Computed values

| formula | space group | case | functional | remark | result |
|---|---|---|---|---|---|
| In3As2Sb | P-3m1, #164 | neutral In-on-As antisite (InAs), relative to the pure elements, supercell of 24 atoms | r²SCAN | doubtful: it includes the strain energy of another functional's geometry | formation energy E_f 0.8 eV |
| Cd2P2O7 | P-1 | neutral P vacancy (site 1 of 2), 44-atom cell, from the pure elements | N12 | doubtful: it includes the strain energy of another functional's geometry | formation energy E_f 11.0 eV |
| Rb2ZnPo2 | Ibam | neutral Po vacancy, 30-atom cell, from the pure elements | r²SCAN | - | formation energy E_f 2.6 eV |
| FeCo2Al8 | Immm | (001) surface, 15.9 Å film | LDA | not the ground state | density of states within about 0.2 eV of the Fermi energy 0.389 states/eV per atom; DOS spin polarization near EF 0.62 %; max. atomic spin moment ms 0.351 μB |
| ScZr3Co8 | R3m, #160 | Lu substituting for Sc (LuSc), 1 of 4 replaced | HSE | - | energy of substitution 0.5 eV |
| Ti3Cu4Ge2 | P31m | neutral Ge-on-Cu antisite (12-fold site), 27-atom cell, from the pure elements | BEEF-vdW | doubtful: it includes the strain energy of another functional's geometry | formation energy E_f 0.4 eV |
| SrTlO2Br | P21/m, #11 | (010) facet, 8.7 Å thin film | optPBE-vdW | - | VBM depth below vacuum 5.8 eV |
| LaPdAgSn2 | P4/nmm, #129 | - | GGA-PBEsol | - | bulk modulus 92 GPa |